Calculations on inward diffusion of O at the Nb(110) surface (1.6 O atoms/nm², from its most stable site on the surface to that up to 2.15 Å deep) with rev-vdW-DF2 + harmonic transition-state theory yield a log10 of the rate coefficient in 1/s at 200 °C of -5.1, a log10 of the rate coefficient in 1/s at 300 °C of -2.0 and a log10 of the rate coefficient in 1/s at 400 °C of 0.2.
With transition-state theory on r²SCAN+rVV10, we obtain for the reaction Si-N + HF → Si-F + H-N of one molecule with one Si-N bond in amorphous SiBCN network in which 8% of the atoms are hydrogen (simulation cell Si28B24N54C8H10) (at one representative 1.74 Å Si–N bond, attacked Si coordinated by 4 N, leaving N by 1 B and 2 Si at 116° and 121° to that bond) (remark: not checked against measurements; the glass is a bond-switching model; other bonds change too; this glass's gap and easiest reactions may be those of defects; may be several orders of magnitude too high; the attacked bond doesn't fully break; no tunnelling or back reaction) a log₁₀ k (k in s⁻¹, from the reactant complex, 25 °C) of 2.0 and a decadic logarithm of the rate in s⁻¹, normalised per bond, with the dissolved molecules in equilibrium with 1 bar of gas at 25 °C of -7.3.
Calculations on the reaction Si-C + NH3 → Si-NH2 + H-C of one molecule with one Si-C bond in organosilicate glass (SiCOH) with CH2 as a quarter of its bridges (modelled as Si32C16O48H32) (at one 1.87 Å bond picked as typical, with the attacked Si bonded to 2 O and 2 C, and the leaving C to 2 H and 2 Si at angles of 108°, 108° and 120° to the bond) with transition-state theory on r²SCAN+rVV10 (remark: not checked against measurements; the glass is a bond-switching model; may be several orders of magnitude too high; no tunnelling or back reaction) yield a log₁₀ k (k in s⁻¹, from the reactant complex, 25 °C) of -29.9 and a decadic logarithm of the rate in s⁻¹, normalised per bond, with the dissolved molecules in equilibrium with 1 bar of gas at 25 °C of -33.5.
With transition-state theory on r²SCAN+rVV10, we obtain for the reaction Si-C + CH3OH → Si-OCH3 + H-C of one molecule with one Si-C bond in hydrogenated amorphous silicon carbonitride (SiCN:H) with 39% H (modelled as Si36N22C28H54) (at one 1.92 Å bond picked for a low transition state, with the attacked Si bonded to 2 N and 2 C, and the leaving C to 1 H and 3 Si at angles of 93°, 102° and 146° to the bond) (remark: not checked against measurements; the glass is a bond-switching model; may be several orders of magnitude too high; no tunnelling or back reaction) a log₁₀ k (k in s⁻¹, from the reactant complex, 25 °C) of -2.8 and a decadic logarithm of the rate in s⁻¹, normalised per bond, with the dissolved molecules in equilibrium with 1 bar of gas at 25 °C of -2.8.
With transition-state theory on ωB97M-V//PBE0-D3(BJ) with Lindemann falloff, we obtain for the gas-phase reaction SiCl3CH3 → SiCl2CH2 + HCl (remark: this method missed its lab check on main-group rates; the saddle lies below the separated products) a log₁₀ of the unimolecular rate constant k_uni (s⁻¹) at 300 °C in 100 Pa of N2 of -17.8.
With transition-state theory on ωB97M-V with Lindemann falloff, we obtain for the gas-phase reaction CH3F → CHF + H2 (remark: this method missed its lab check on main-group rates) a log₁₀ of the unimolecular rate constant k_uni (s⁻¹) at 300 °C in 100 Pa of N2 of -23.4.
With r²SCAN+rVV10 + harmonic transition-state theory on rescaled rev-vdW-DF2 geometries and vibrations, we obtain for inward diffusion of H at the Ir(111) surface (the most weakly bound atom of an adsorbed layer of 10.3 H atoms/nm² (6 per cell), with the others left on the surface, from its most stable site on the surface to that up to 2.15 Å deep, no tunneling) (remark: not checked against measurements; a lower route may have been missed; the saddle leads to a state with another adatom moved) a log10 of the rate coefficient in 1/s at 200 °C of -3.1, a log10 of the rate coefficient in 1/s at 300 °C of -0.3 and a log10 of the rate coefficient in 1/s at 400 °C of 1.6.
With rev-vdW-DF2 + harmonic transition-state theory, we obtain for penetration of atomic carbon into the silicon-terminated (110) surface of Mo3Si (C coverage 1.5 × 10¹⁴ cm⁻², on-surface → subsurface (to 2.15 Å depth), lowest-energy site for each) (remark: not checked against measurements) a log10 of the rate coefficient in 1/s at 200 °C of 6.1, a log10 of the rate coefficient in 1/s at 300 °C of 7.2 and a log10 of the rate coefficient in 1/s at 400 °C of 8.1.
Calculations on F migration toward the interior of Al3Sc at its Al/Sc-terminated (111) facet (F coverage 1.1 × 10¹⁴ cm⁻², on-surface → subsurface (to 2.15 Å depth), lowest-energy site for each) with RPBE + harmonic transition-state theory on rescaled rev-vdW-DF2 geometries and vibrations (remark: not checked against measurements) yield a log10 of the rate coefficient in 1/s at 200 °C of -10.0, a log10 of the rate coefficient in 1/s at 300 °C of -6.1 and a log10 of the rate coefficient in 1/s at 400 °C of -3.3.
With rev-vdW-DF2 + harmonic transition-state theory, we obtain for inward transport of oxygen atoms at the (110)-oriented copper surface (O coverage 1.8 × 10¹⁴ cm⁻², on-surface → subsurface (to 2.15 Å depth), lowest-energy site for each) a log10 of the rate coefficient in 1/s at 200 °C of -6.9, a log10 of the rate coefficient in 1/s at 300 °C of -3.5 and a log10 of the rate coefficient in 1/s at 400 °C of -1.0.
With rev-vdW-DF2 + harmonic transition-state theory, we obtain for outward H diffusion at IrSi(011) (Si-terminated) (axes b < a < c, 1.3 H atoms/nm², from its most stable site up to 2.15 Å deep to that on the surface, no tunneling) (remark: not checked against measurements) a log10 of the rate coefficient in 1/s at 200 °C of 9.3, a log10 of the rate coefficient in 1/s at 300 °C of 9.9 and a log10 of the rate coefficient in 1/s at 400 °C of 10.4.
With transition-state theory on r²SCAN-D4//PBE0-D3(BJ) with Lindemann falloff, we obtain for the gas-phase reaction Al(CH3CH(CH3)O)I2 → AlHI2 + CH3C(CH3)O (remark: the same calculation in ωB97M-V missed its lab check on main-group rates; the saddle lies below the separated products) a log₁₀ of the unimolecular rate constant k_uni (s⁻¹) at 300 °C in 100 Pa of N2 of 2.1.